Calculated properties

Q: What does DFT (r2SCAN) give for Y3Sc2In2N7 (yttrium scandium indium nitride) (I4/mmm)?
A: The conduction-band effective mass is 0.27 m₀.

Task: estimate the DFT (LDA) result for C10H6O6 (C2/c) (at 3 GPa).
Answer: conduction-band effective mass 2.47 m₀

Task: estimate the DFT (r2SCAN) result for silver tetracyanoborate (P-43m) (uniaxially strained by +1.6% along [001], zero transverse strain).
Answer: conduction-band effective mass 2.53 m₀

Q: What does mBEEF give for CaAl2Te4 (calcium aluminum telluride) (P-42m)?
A: The conduction-band effective mass is 0.25 m₀.

Task: estimate the BEEF-vdW result for BiInOS2 (P4/nmm).
Answer: conduction-band effective mass 0.36 m₀

Q: What does DFT (PBEsol) give for ordered In0.5Ga0.25Al0.25N (Imm2) ((001) in-plane biaxial strain of -1%)?
A: The conduction-band effective mass is 0.12 m₀.

Q: What does DFT (PBEsol) give for hexagonal gadolinia ((11-20) in-plane biaxial strain of +1.6%) (remark: doubtful)?
A: The conduction-band effective mass is 3.01 m₀.

Q: What does DFT (r2SCAN) give for BaAl2O4 (P6322) (+2.4% biaxial strain in the (0001) plane, other dimensions held)?
A: The conduction-band effective mass is 0.45 m₀.